Simulation summary

Task: estimate the DFT-HSE06 result for SrGe₂I₆ (C2/m).
Answer: calculated smallest direct gap 3.085 eV